Calculated properties

SG4 gives Pd2AsTe3 (P-3m1) a density of states within about 0.4 eV of the Fermi level of 0.409 states/eV per atom.

MACE-MPA-0 (machine-learned potential) predicts that Fe1 Ni6 Zr1 (P4/mmm, No. 123) has a volume of 12.3 Å³/atom.

r²SCAN-L predicts that Ba1 Rh3 Sn2 (P6/mmm, No. 191) has a density of states within about 0.2 eV of the Fermi level of 0.364 states/eV per atom.

MACE-MPA-0 (machine-learned potential) predicts that Cu2HgGeS4 (Ama2) has an energy of formation of -0.20 eV/atom.

Measurements on ZrO2 (tetragonal, P42/nmc) find a smallest direct gap of 5.87 eV (film, nanostructure, 5 nm layers in Al2O3 nanolaminate, Al2O3 absorption subtracted, optical transmission and reflection). DSH gives ZrO2 (P42/nmc) (+2.25% shear strain between [100] and [001]) a calculated smallest direct gap of 6.662 eV.

WC gives hafnium oxide (P42/nmc, No. 137) (uniaxial [110] strain of +1.6%) a mean electron mass of 0.80 m_e.

GLLB-SC gives InGa5P2As4 (Pm) (+2.4% biaxial strain in the (001) plane) a calculated band gap of 0.70 eV.

HSE06+D3(BJ) gives ScAsSeTe2 (R-3m) a calculated band gap of 0.38 eV.

r2SCAN predicts that Au2 Bi1 Sr2 (Cmmm, No. 65) has a density of states within about 0.2 eV of the Fermi level of 0.267 states/eV per atom.

r2SCAN gives Ba2 Co1 Ni1 Sb2 (P-6m2, No. 187) a density of states within about 0.2 eV of the Fermi level of 0.968 states/eV per atom, a spin polarisation near the Fermi level of -67.34 % and a largest spin moment on one atom of 2.020 μB.

r2SCAN gives Rh1 Ta1 (P21/m, No. 11) a volume of 15.8 Å³/atom.

PBEsol gives Al1 Fe6 Ge2 (P-62m, No. 189) a net moment of 1.32 μB/atom.